Simulation summary

## orthorhombic KFeCl3 in Pnma, no. 62
r²SCAN+U shifted to the HSE06 gap results
RI at 589 nm (along a): 1.78
nb(589 nm): 1.80
refractive index n in the crystallographic c direction at λ = 589 nm: 1.80

## monoclinic YAg3Sc2S6 in C2/m, no. 12
r²SCAN shifted to the HSE06 gap results
nb(589 nm): 2.66
n(589 nm) at 6° from c: 2.71
refractive index at 589 nm for light polarized almost perpendicular to the bc plane: 2.83

## orthorhombic Li2AcReN4 in Pmn21, no. 31
r²SCAN shifted to the HSE06 gap results
RI at 589 nm (along a): 2.62
nb(589 nm): 2.54
refractive index n in the crystallographic c direction at λ = 589 nm: 2.57

## monoclinic Ca2PbSnCl8 in P2/m, no. 10
r²SCAN shifted to the HSE06 gap with spin–orbit coupling results
n(589 nm) at 36° from c: 1.94
index of refraction at 589 nm along a principal axis tilted 36° from a: 1.96
nb(589 nm): 1.98

## monoclinic Sr3NiInO6 in P21/c, no. 14
r²SCAN+U shifted to the HSE06 gap results
index of refraction at 589 nm along a principal axis tilted 40° from a: 2.10
nb(589 nm): 2.10
n(589 nm) at 44° from c: 2.24

## monoclinic Ba2YFeO5 in P21/c, no. 14
r²SCAN+U shifted to the HSE06 gap results
n(589 nm) at 10° from c: 1.96
RI (λ = 589 nm, close to the ac-plane normal): 1.96
refractive index at 589 nm for light polarized almost perpendicular to the bc plane: 1.99

## Cs2PdBr3F in Amm2
r²SCAN+rVV10 shifted to the HSE06 gap results
RI at 589 nm (along a): 1.67
nb(589 nm): 1.96
refractive index n in the crystallographic c direction at λ = 589 nm: 1.84

## ZrS2 in I4/m
r²SCAN+rVV10 shifted to the HSE06 gap results
ordinary refractive index at 589 nm: 3.15
refractive index n in the crystallographic c direction at λ = 589 nm: 3.47
measured: ZrS2 (P-3m1): refractive index 3.14 (in the basal plane), refractive index 1.74 (along c)

## Li3Mg2NpO6 in C2/m
r²SCAN shifted to the HSE06 gap results
n(589 nm) at 34° from c: 1.82
nb(589 nm): 1.89
index of refraction at 589 nm along a principal axis tilted 17° from a: 1.93

## rhombohedral K4ZnP2 in R-3m, no. 166
r²SCAN+rVV10 shifted to the HSE06 gap results
ordinary refractive index at 589 nm: 2.25
refractive index n in the crystallographic c direction at λ = 589 nm: 3.00

## tetragonal Li3PaO4 in I4/mmm, no. 139
r²SCAN shifted to the HSE06 gap results
ordinary refractive index at 589 nm: 1.89
refractive index n in the crystallographic c direction at λ = 589 nm: 1.98

## orthorhombic CsNaPdAs2 in Cmcm, no. 63
r²SCAN+rVV10 shifted to the HSE06 gap results
RI at 589 nm (along a): 3.50
nb(589 nm): 3.50
refractive index n in the crystallographic c direction at λ = 589 nm: 3.74

## tetragonal Ra2PoSe2 in I4/mmm, no. 139
r²SCAN+rVV10 shifted to the HSE06 gap results
ordinary refractive index at 589 nm: 2.52
refractive index n in the crystallographic c direction at λ = 589 nm: 3.52

## monoclinic Ca2CrTiO6 in P21/c, no. 14
r²SCAN+U shifted to the HSE06 gap results
nb(589 nm): 2.54
index of refraction at 589 nm along a principal axis tilted 8° from a: 2.65
refractive index at 589 nm nearly normal to the ab plane: 2.86

## tetragonal SrEuVO2Br2 in I4mm, no. 107
r²SCAN+U shifted to the HSE06 gap results
ordinary refractive index at 589 nm: 2.10
refractive index n in the crystallographic c direction at λ = 589 nm: 2.11

## monoclinic KSr2MnBr8 in P2/m, no. 10
r²SCAN+U+rVV10 shifted to the HSE06 gap results
n(589 nm) at 29° from c: 1.73
nb(589 nm): 1.94
index of refraction at 589 nm along a principal axis tilted 31° from a: 2.06